Calculated properties

gaseous Sn(OEt), name: ethoxotin / binary-encounter-Bethe (BEB) theory on G0W0 levels//ωB97X-D3(BJ) (remark: not checked against measurements) / total electron impact ionisation cross-section at 50 eV: 12.1 Å² / total electron impact ionisation cross-section at 70 eV: 12.4 Å² / total electron impact ionisation cross-section at 100 eV: 11.8 Å² / total electron impact ionisation cross-section at 200 eV: 9.13 Å² / total electron impact ionisation cross-section at 500 eV: 5.26 Å² / total electron impact ionisation cross-section at 1000 eV: 3.17 Å²
gaseous Ga(OH)(Me-amd)2, name: bis(N,N'-dimethylacetamidinato)(hydroxo)gallium / binary-encounter-Bethe (BEB) theory on Hartree-Fock orbitals with an ωB97M-V threshold (remark: not checked against measurements) / total electron impact ionisation cross-section at 50 eV: 30.2 Å² / total electron impact ionisation cross-section at 70 eV: 32.5 Å² / total electron impact ionisation cross-section at 100 eV: 32.2 Å² / total electron impact ionisation cross-section at 200 eV: 26.2 Å² / total electron impact ionisation cross-section at 500 eV: 15.8 Å² / total electron impact ionisation cross-section at 1000 eV: 9.74 Å²
gaseous TaCl3(OtBu), name: (tert-butoxo)trichlorotantalum / binary-encounter-Bethe (BEB) theory on G0W0 levels//ωB97X-D3(BJ) (remark: not checked against measurements) / total electron impact ionisation cross-section at 50 eV: 26.4 Å² / total electron impact ionisation cross-section at 70 eV: 27.9 Å² / total electron impact ionisation cross-section at 100 eV: 27.0 Å² / total electron impact ionisation cross-section at 200 eV: 21.2 Å² / total electron impact ionisation cross-section at 500 eV: 12.4 Å² / total electron impact ionisation cross-section at 1000 eV: 7.48 Å²
gaseous TePh2, name: diphenyltellurium / binary-encounter-Bethe (BEB) theory on Hartree-Fock orbitals with an ωB97M-V threshold (remark: not checked against measurements) / total electron impact ionisation cross-section at 50 eV: 28.9 Å² / total electron impact ionisation cross-section at 70 eV: 30.0 Å² / total electron impact ionisation cross-section at 100 eV: 28.8 Å² / total electron impact ionisation cross-section at 200 eV: 22.4 Å² / total electron impact ionisation cross-section at 500 eV: 12.9 Å² / total electron impact ionisation cross-section at 1000 eV: 7.80 Å²
gaseous Rh(chd), name: (1,3-cyclohexadiene)rhodium / binary-encounter-Bethe (BEB) theory on G0W0 levels//ωB97X-D3(BJ) (remark: not checked against measurements) / total electron impact ionisation cross-section at 50 eV: 24.6 Å² / total electron impact ionisation cross-section at 70 eV: 25.4 Å² / total electron impact ionisation cross-section at 100 eV: 24.4 Å² / total electron impact ionisation cross-section at 200 eV: 19.2 Å² / total electron impact ionisation cross-section at 500 eV: 11.2 Å² / total electron impact ionisation cross-section at 1000 eV: 6.80 Å²
gaseous RhCp(CO), name: carbonyl(cyclopentadienyl)rhodium / binary-encounter-Bethe (BEB) theory on G0W0 levels//ωB97X-D3(BJ) (remark: not checked against measurements; a ground state's spin is unsure) / total electron impact ionisation cross-section at 50 eV: 21.3 Å² / total electron impact ionisation cross-section at 70 eV: 22.4 Å² / total electron impact ionisation cross-section at 100 eV: 21.9 Å² / total electron impact ionisation cross-section at 200 eV: 17.7 Å² / total electron impact ionisation cross-section at 500 eV: 10.5 Å² / total electron impact ionisation cross-section at 1000 eV: 6.43 Å²
gaseous W(O)Me, name: methyloxotungsten / binary-encounter-Bethe (BEB) theory on G0W0 levels//ωB97X-D3(BJ) (remark: not checked against measurements) / total electron impact ionisation cross-section at 50 eV: 10.2 Å² / total electron impact ionisation cross-section at 70 eV: 10.7 Å² / total electron impact ionisation cross-section at 100 eV: 10.4 Å² / total electron impact ionisation cross-section at 200 eV: 8.28 Å² / total electron impact ionisation cross-section at 500 eV: 4.90 Å² / total electron impact ionisation cross-section at 1000 eV: 2.98 Å²
gaseous SnH2(NHMe2), name: (dimethylamine)dihydridotin / binary-encounter-Bethe (BEB) theory on G0W0 levels//ωB97X-D3(BJ) (remark: not checked against measurements) / total electron impact ionisation cross-section at 50 eV: 14.3 Å² / total electron impact ionisation cross-section at 70 eV: 14.5 Å² / total electron impact ionisation cross-section at 100 eV: 13.5 Å² / total electron impact ionisation cross-section at 200 eV: 10.2 Å² / total electron impact ionisation cross-section at 500 eV: 5.78 Å² / total electron impact ionisation cross-section at 1000 eV: 3.45 Å²
gaseous Mo(C4H6), name: (butadiene)molybdenum / binary-encounter-Bethe (BEB) theory on G0W0 levels//ωB97X-D3(BJ) (remark: not checked against measurements; a ground state's spin is unsure) / total electron impact ionisation cross-section at 50 eV: 19.8 Å² / total electron impact ionisation cross-section at 70 eV: 20.1 Å² / total electron impact ionisation cross-section at 100 eV: 19.0 Å² / total electron impact ionisation cross-section at 200 eV: 14.6 Å² / total electron impact ionisation cross-section at 500 eV: 8.36 Å² / total electron impact ionisation cross-section at 1000 eV: 5.02 Å²
gaseous RuI(CO)4, name: tetracarbonyliodoruthenium / binary-encounter-Bethe (BEB) theory on G0W0 levels//ωB97X-D3(BJ) (remark: not checked against measurements) / total electron impact ionisation cross-section at 50 eV: 21.2 Å² / total electron impact ionisation cross-section at 70 eV: 22.6 Å² / total electron impact ionisation cross-section at 100 eV: 22.2 Å² / total electron impact ionisation cross-section at 200 eV: 18.1 Å² / total electron impact ionisation cross-section at 500 eV: 11.0 Å² / total electron impact ionisation cross-section at 1000 eV: 6.72 Å²